{"compound": "Si", "space_group": "Fd-3m", "system": "Ta on Si's site at the Frank partial of interstitial type, Burgers vector 1/3⟨111⟩, line along ⟨110⟩, fault plane (111), core structure: 5/7 ring, with every atom fourfold, one defect per 15.4 Å of line", "method": "r2SCAN", "remark": "not checked against measurements", "Fermi level above the bulk VBM at which the defect in the bulk changes between charge states +1 and 0 [eV]": 0.15, "Fermi level above the bulk VBM at which the defect in the bulk changes between charge states 0 and -1 [eV]": 0.51}